First-principles data

formula & space group & system & theory & remark & result \\
\hline
trigonal B$_{3}$PAsSb & P3m1 & - & GGA-PBE & - & orientationally averaged effective hole mass (harmonic average) 0.269 m_e; G$_{VRH}$ 111.7 GPa; VRH Young's modulus 258.1 GPa; c$_{11}$ 279.5 GPa; c$_{12}$ 49.71 GPa \\
Ga2AsSb & Pmm2 & +2.4% biaxial strain in the (100) plane & GGA-PBE & - & volume per atom 28 A^3/atom \\
trigonal Ge$_{2}$BiInS$_{5}$ & P3m1 & - & rev-vdW-DF2 & - & E$_{form}$ -0.5 eV per atom \\
rhombohedral GeCr$_{2}$SiS$_{6}$ & R3 & - & r²SCAN+rVV10 & not the ground state & m$_{e}$* 1.44 m_e \\